DFT results

[r²SCAN+D3(BJ)] In2H2SeS (P-1), 2 + 2 superlattice: volume = 23 Å³/atom
[vdW-DF3-opt1] tetragonal Hf₂Zn (#139): volume = 19 Å³/atom
[r2SCAN] orthorhombic Sr₂Y₂Ag₂SeSTe₄ (#38): volume = 29 Å³/atom
[PBEsol] tetragonal Zr₂PtCo₃Ge₄ (#115): volume = 15 Å³/atom
[PET-OMat-S (machine-learned potential)] AgSbTe (Pnma): volume = 34 Å³/atom
[PBEsol] L21 NbCo₂Al: volume = 13 Å³/atom
[PBEsol] tetragonal FeCoGaGe (#123), superlattice, 2/2 stacking: volume = 12 Å³/atom
[PET-MAD-S 1.6 (machine-learned potential)] orthorhombic In₈TeSeS₂ (#25), superlattice, 2/2 stacking: volume = 27 Å³/atom
[PBEsol] LaScAg2Cd2P4 (P3m1), 1 + 1 superlattice: volume = 20 Å³/atom
[HSE06] monoclinic CsKAu₂Cl₈ (#5), superlattice, 1/1 stacking: volume = 32 Å³/atom
[PBEsol] tetragonal Mn₄BC (#124), superlattice, 1/1 stacking: volume = 8 Å³/atom
[PET-OMat-S (machine-learned potential)] triclinic Ca₂LaScCu₂Se₆ (#2), superlattice, 2/2 stacking: volume = 24 Å³/atom